{"compound": "gaseous ZnMe(tBu)", "system": "name: (tert-butyl)(methyl)zinc", "method": "ωB97X-D3(BJ)", "zero-point energy [eV]": 4.255}
{"compound": "gaseous ClO3F⁺", "system": "doublet, cation of: fluorotrioxochlorine", "method": "ωB97X-D3(BJ)", "zero-point energy [eV]": 0.387, "lowest harmonic vibrational frequency [cm-1]": 170, "highest harmonic frequency ω_max [cm-1]": 1406}
{"compound": "gaseous Ga(O2CH)2⁺", "system": "singlet, cation of: bis(formato)gallium", "method": "ωB97X-D3(BJ)", "zero-point energy [eV]": 1.346}
{"compound": "gaseous SO3", "system": "name: sulfur trioxide", "method": "ωB97X-D3(BJ)", "zero-point energy [eV]": 0.349}
{"compound": "gaseous GeH3Br⁺", "system": "doublet, cation of: bromogermane", "method": "ωB97X-D3(BJ)", "zero-point energy [eV]": 0.641, "lowest harmonic vibrational frequency [cm-1]": 192, "highest harmonic frequency ω_max [cm-1]": 2287}
{"compound": "gaseous GaF3(PMe3)", "system": "name: trifluoro(trimethylphosphine)gallium", "method": "ωB97X-D3(BJ)", "zero-point energy [eV]": 3.314}
{"compound": "gaseous RuO3F2", "system": "name: difluorotrioxoruthenium", "method": "ωB97X-D3(BJ)", "zero-point energy [eV]": 0.350, "lowest harmonic vibrational frequency [cm-1]": 106, "highest harmonic frequency ω_max [cm-1]": 1074}
{"compound": "gaseous BeI2⁺", "system": "doublet, cation of: beryllium diiodide", "method": "ωB97X-D3(BJ)", "zero-point energy [eV]": 0.069}